Computed values

Crystal & Space group & System & Method & Remark & Result \\
\hline
Sr2NiP & Amm2 & at the lattice parameters of Ca2NiP & r²SCAN & - & density of states within about 0.2 eV of the Fermi level 0.575 states/eV per atom; mean Fermi velocity 2.826 10⁵ m/s; Drude plasma energy (mean over directions) 2.627 eV; resistivity times mean free path, ρλ (mean over directions) 23.23 10⁻¹⁶ Ω m² \\
chalcopyrite BeSnAs2 & - & - & SCAN+rVV10 & - & calculated smallest direct gap 1.060 eV \\
MgCd4S5 & I-4m2 & - & PBEsol & - & elastic constant C13 53.89 GPa; elastic constant C33 71.75 GPa; elastic constant C44 26.36 GPa; Poisson's ratio (Hill average) 0.367; longitudinal speed of sound in a polycrystal 4.399 km/s; transverse speed of sound in a polycrystal 2.017 km/s \\
MgCN2 & I-42d & - & r²SCAN & - & static permittivity 5.6 \\
NaScGeBr3Cl3 & P1 & - & PET-MAD-S 1.6 (machine-learned potential) & without LO-TO splitting & top optical phonon 287 cm-1 \\
Rb2CrF5 & P4/mmm & +3% (001) biaxial strain & PBEsol+U & - & largest spin moment on one atom 2.925 μB \\
CaMgGe2Al & I-4m2 & - & r²SCAN & - & resistivity from phonons at 300 K (in the basal plane) 80.19 μΩ cm; resistivity from phonons at 300 K (along c) 23.45 μΩ cm; electron-phonon coupling constant λ 0.814; electrons' mean free path at 300 K 4.560 nm \\
PbHg3Te4 & P-43m & - & r²SCAN50 & - & calculated smallest direct gap 2.957 eV \\